amorphous SiO<sub>2</sub> surface at a coverage of 4.1 OH per nm², C atom (in C4H12N, which has no bond to the surface; bonded to 3 H and C; one of 3 alike) of reacted tBuNH2 (turned into C4H12N (with H from the slab, with no bond to the surface)), θ = 0.69 nm⁻²
functional: r2SCAN ΔSCF on r2SCAN+rVV10 geometries
remark: not checked against measurements; one small patch, and a learned potential made the glass; the surface is metastable, as it has a lower form; other products may be lower
core-level C 1s binding-energy shift (relative to C bonded to 3 H and C in gaseous tBuNH2): 0.42 eV
initial-state part of the C 1s shift (relative to C bonded to 3 H and C in gaseous tBuNH2): 1.12 eV
final-state (screening) part of the C 1s shift (relative to C bonded to 3 H and C in gaseous tBuNH2): -0.70 eV

bare Ru(0001), C atom (in C14H17Ru; bonded to 3 H and C) of the adsorbed product of the step Ru(EtCp)2 → C14H17Ru* + H* (Ru(EtCp)2 dissociates at a C-H bond of an ethyl's CH3), coverage 0.99 per nm²
functional: r2SCAN ΔSCF on r2SCAN+rVV10 geometries
remark: not checked against measurements; the product may have lower forms; the hole is probably overscreened in this small cell; a charge-transfer final state, so the main line may lie higher
core-level C 1s binding-energy shift (relative to C bonded to 3 H and C in gaseous Ru(EtCp)2, after adding the adsorbate-free surface's work function): 0.74 eV
final-state (screening) part of the C 1s shift (relative to C bonded to 3 H and C in gaseous Ru(EtCp)2, after adding the adsorbate-free surface's work function): -1.10 eV

clean α-Al<sub>2</sub>O<sub>3</sub>(0001) surface, C atom (bonded to H, 2 C and Pt; one of 3 alike) of intact adsorbed Pt(MeCp)Me3, θ = 0.73 nm⁻²
functional: HSE06 ΔSCF on r2SCAN+rVV10 geometries
remark: not checked against measurements
core-level C 1s binding-energy shift (relative to C bonded to H, 2 C and Pt in gaseous Pt(MeCp)Me3, 1.41, 1.43 and 2.33 Å from its heavy neighbours): -0.05 eV